DFT results

[DFT-HSE06] trigonal Mg3As2: computed band gap = 1.54 eV; vs expt.: Mg3As2 (cubic, Ia-3): band gap 2.6 eV
[r2SCAN+rVV10] CsZnInCl4 (Pnma, orthorhombic): computed band gap = 3.92 eV
[DFT-HSE06] Ba2H3Br (P-3m1, trigonal): computed band gap = 3.07 eV
[G0W0 with spin-orbit coupling] PbBO2F (P2_1, monoclinic): computed band gap = 5.63 eV
[DFT-HSE06] K3AgGe4 (Pmmn, orthorhombic): computed band gap = 1.29 eV
[DFT-HSE06] ordered Rb0.5Li0.5Br (Cmc2_1, orthorhombic): computed band gap = 5.57 eV
[DFT-HSE06] RbKP3 (Fmmm): computed band gap = 1.31 eV
[G0W0 with spin-orbit coupling] Cd2SeCl2 (P-3m1, trigonal): computed band gap = 2.54 eV
[r2SCAN+rVV10] LaYIrI (P-3m1, trigonal): computed band gap = 0.00 eV
[DD-RSH-CAM with spin-orbit coupling] ZnBr3Cl (C2/c, monoclinic): computed band gap = 3.59 eV
[DFT-r2SCAN] TiPN3 (Cc, monoclinic): computed band gap = 1.83 eV
[DFT-r2SCAN] NiBe (Pm-3m): computed band gap = 0.00 eV
[G0W0 with spin-orbit coupling] ordered GaI0.5Br0.5 (Amm2, orthorhombic): computed band gap = 1.56 eV
[DFT-HSE06] SmTaO4 (P2_1/c, monoclinic) (remark: 4f levels left out): computed band gap = 5.28 eV; vs expt.: SmTaO4 (C2/c): optical gap 3.68 eV (diffuse reflectance)
[DFT-HSE06] RaBa3Ta2O9 (P6_3/m, hexagonal): computed band gap = 5.62 eV
[DFT-r2SCAN] Hf2ZrS6 (C2/m, monoclinic): computed band gap = 1.45 eV